DFT results

| formula | symmetry | case | functional | result |
|---|---|---|---|---|
| NbSbCl | P3m1 | - | vdW-DF2 | atomic volume 25.5 Å^3/atom |
| double perovskite barium yttrium niobate | - | -3% uniaxial strain parallel to [111] | MACE-MPA-0 (machine-learned potential) | energy relative to the unstrained structure 7.374 meV/atom; uniaxial tensile stress (negative in compression) -5.124 GPa |